The reaction Si-Si + HBr → Si-Br + H-Si of one molecule with one Si-Si bond in amorphous SiOₓ with x = 1.75 (modelled as Si40O70) (at one 2.3 Å bond picked for a low product, with the attacked Si bonded to 3 O and 1 Si, and the leaving Si to 3 O and 1 Si at angles of 110°, 110° and 111° to the bond) was studied in PBE0-D3(BJ) on r2SCAN+rVV10 geometries (remark: not checked against measurements; the glass is a bond-switching model), where its energy of the molecule beside the bond before it reacts (relative to the free gas and the empty glass) equals 1.08 eV.
interstitial Pd in amorphous Si3N4 (charge 0, mean over cells' lowest sites) was studied in r2SCAN+rVV10 on r2SCAN geometries (remark: not checked against measurements; a learned potential made the glass; the guest binds to a flaw of the glass in some cells; the glass settled further in some cells), where its solution energy (against bulk Pd) equals 1.01 eV and its solution energy (against a free Pd atom) equals -3.43 eV.
Within PBEsol on HSE06 geometries, Al on Si's site next to Sn on Si's site in α-quartz SiO2 (P3221) (charge 0, spin 1/2, about C1 symmetry, nucleus: Al with 4 O at 1.69 to 1.82 Å, part of the defect, 1.82 Å from the atom with the most spin) (remark: HSE06, which gave the structure, may spread the hole too far) is found to have a quadrupole coupling eQVzz/h of ²⁷Al of 13.8 MHz and a net spin on the atom (in its Voronoi cell) of -0.009 electrons.
the reaction Cu(Me-amd)* → Cu* + Me-amd* on Al/Cu-terminated θ-CuAl2(101) (Me-amd: N,N'-dimethylacetamidinate) was studied in r2SCAN+rVV10//rev-vdW-DF2 (remark: this method puts whole depositions too far uphill), where its reaction energy (each species adsorbed separately) equals 0.29 eV.
Copper at the aluminum position in rhombohedral perovskite AlLaO3 (net spin 1 μB at charge -1 and 0 μB at charge -2) was studied in DD-r2SCAN (remark: such barriers missed their lab check, and real ones can be far lower), where its classical capture barrier from the configuration-coordinate curves (electron capture at charge -1) equals 0.00 eV and its Marcus capture barrier (electron capture at charge -1) equals 0.00 eV.
Within PBEsol on r2SCAN geometries, Ge in solid solution in CMo (P-6m2) (rich limits set by the pure elements or spontaneous vacancies, ignoring other compounds) (remark: not checked against measurements) is found to have an equilibrium activation energy of diffusion as an interstitial, from its most stable site (Mo-rich) of 5.14 eV and an equilibrium activation energy of diffusion as an interstitial, from its most stable site (C-rich) of 4.69 eV.
Within ωB97M-V//ωB97X-D3(BJ), gaseous Mn(iPr-amd)2 (name: bis(N,N'-diisopropylacetamidinato)manganese) (remark: not checked against measurements; the ion is at best metastable) is found to have an adiabatic electron affinity of -0.66 eV and an anion vertical detachment energy of 0.46 eV.
A Ga atom (bonded to 4 O; 3.70 Å from the defect) at an O vacancy with one H 2.4 Å away (charge -1; as H on metal; the missing O was bonded to 1 Ga and 3 Zn; the metals nearest to the vacant site are Zn at 1.6 Å, Ga at 1.8 Å, Zn at 2.0 Å, Zn at 2.5 Å and Zn at 3.5 Å) in amorphous gallium zinc oxide with an atomic Ga:Zn ratio of 1:2 was studied in r2SCAN meta-GGA (remark: such values missed their lab check; a learned potential made the glass; metals trap two of the electrons, and in HSE06 such forms are almost never as stable as charge +1), where its quadrupole coupling C_Q of ⁷¹Ga equals -20.1 MHz and its field-gradient asymmetry η equals 0.80.
the aqueous cleavage of the Ti-O bond of TiF3-OSi(OH)3 (a cluster model of a silicate of Ti) by water (3 further explicit waters, in pure water, hydrolysis) was studied in ωB97M-V/SMD//B3LYP-D4 (remark: this method missed its lab check; includes the metal's uptake of water; the metal may hold too few waters; forms with a further bridge, which can be much lower, were left out), where its electronic energy of the reactant complex relative to the separated reactants equals -114.1 kJ/mol and its electronic energy of the product complex relative to the separated reactants equals -88.5 kJ/mol.
Within r2SCAN+rVV10, an extra hydrogen atom in an interstitial position near the boundary between Al2O3 (amorphous) and MoS2 (monolayer) (0.4 Å into the monolayer MoS2 from interface 1, bonded to 1 O at charge +1, bonded to 1 S at charge -1) (remark: one site in one model; one charge is only metastable; its depth differs with its charge; the same calculation in HSE06 missed its lab check) is found to have a transition level above valence band of monolayer MoS2 (+1/-1) of 2.58 eV.
an isolated Cl adatom on Mg(0001) was studied in RPBE (remark: not checked against measurements), where its adsorption energy from the free atom (negative if bound) equals -3.798 eV.
SiH2F2(ads) → SiH2F(ads) + F(ads) on NiSi(010) (Ni/Si termination, b < a < c) was studied in r2SCAN+rVV10//rev-vdW-DF2 (remark: not checked against measurements; a bond is so stretched that an adsorbate may be little more than its pieces), where its reaction energy (each species adsorbed separately) equals -0.62 eV.